First-principles data

- gas-phase dissociative ionization e⁻ + ScCl2(OtBu) → ScCl2⁺ + OtBu + 2 e⁻: B2GP-PLYP-D3(BJ)//ωB97X-D3(BJ) (remark: not checked against measurements) thermodynamic threshold energy at 0 K 12.49 eV
- cleavage of the Cd–S bond by HCl in water for the Cd(OH)(H2O)2-SH cluster model of CdS, 1 M pre-complexed etchant, +3 explicit H2O, new metal-ligand bond forms first: LC-ωPBE-D3(BJ)/SMD//B3LYP-D4 (remark: this method missed its lab check; the change with temperature is unreliable; the metal has fewer neighbors than in many solids, so may react far more easily than its film; the metal may hold too few waters; ωB97M-V's barriers on metals are below measured ones) log10 of the per-bond transition state theory rate in s⁻¹ at 80 °C with 1 M preformed etchant complex 3.9
- amorphous indium gallium zinc oxide with an atomic ratio of In:Ga:Zn = 2:3:1, Ga atom (bonded to 5 O; 3.73 Å from the defect) at interstitial H (charge -1; as a hydroxyl; nearest metals Ga at 2.3 Å, In at 2.7 Å, In at 2.8 Å, In at 3.1 Å and Ga at 3.2 Å): r²SCAN (remark: such values missed their lab check; a learned potential made the glass; it may ionize in a larger cell; metals trap two of the electrons, and in HSE06 such forms are almost never as stable as charge +1) C_Q (e²qQ/h) of ⁷¹Ga -5.5 MHz, asymmetry parameter of the nuclear quadrupole interaction 0.60
- Os [P6_3/mmc], nitrogen interstitial, preferred site, N with 4 Os nearest neighbors, NH3 as N source and H2 as by-product: PBEsol on rescaled r²SCAN geometries (remark: the same calculation in r2SCAN missed its lab check on heats of solution) energy of solution ΔE_sol (ZPE not included) 4.29 eV, solution energy E_sol with r²SCAN ZPE 3.93 eV
- hexagonal BN, carbon–vacancy complex (C_{B}–V_{N}), in the -1 charge state with spin 1/2, roughly C1 point symmetry, at the measured lattice: r²SCAN on HSE06 geometries (remark: this charge is never the stable one) spin population summed over all B atoms 0.17 electrons, spin population summed over all C atoms 0.62 electrons, spin population summed over all N atoms 0.21 electrons
- amorphous indium gallium zinc oxide with an atomic ratio of In:Ga:Zn = 3:1:1, O atom (of a hydroxyl; neighbours In at 2.23 Å (which has 6 O), In at 2.24 Å (6 O), Zn at 2.34 Å (6 O); H at 0.974 Å; 0.97 Å from the defect) at interstitial H (charge +1; as a hydroxyl; nearest metals In at 2.4 Å, Zn at 2.5 Å, Zn at 2.6 Å, In at 2.6 Å and In at 2.6 Å), 1 eV broadening, energies calibrated against the measured ZnO peak: r²SCAN with half a core hole (remark: such values missed their lab check; a learned potential made the glass) X-ray absorption onset E_onset at the O K edge (0.25 Mb criterion) 533.12 eV, centre of gravity of the oxygen K-edge X-ray absorption spectrum over 528–548 eV 539.94 eV, energy position of peak 1 of 2 in the O K-edge X-ray absorption near-edge structure 535.3 eV, E_peak (O K-edge XAS, 2nd of 2 peaks) 541.0 eV
- the aqueous equilibrium [Mn(HSO4)(H2O)5]⁺ ⇌ [Mn(SO4)(H2O)5] + H⁺, ligand, in any protonation state: sulfate: PBE0-D3(BJ)/SMD//B3LYP-D4 with 12 explicit outer waters (remark: the same calculation in ωB97M-V/SMD missed its lab check; the method's mean absolute error on like measurements is 2.2 log units) acid dissociation constant (pKa) at 25 °C -0.5
- amorphous indium gallium zinc oxide with an atomic ratio of In:Ga:Zn = 3:2:1, O atom (bonded to 2 In, 1 Ga and 1 Zn at 1.89 to 2.21 Å), defect-free, melt-quenched sample 7: LAK on r²SCAN geometries (remark: such values missed their lab check; a learned potential made the glass) NQCC C_Q for ¹⁷O -1.95 MHz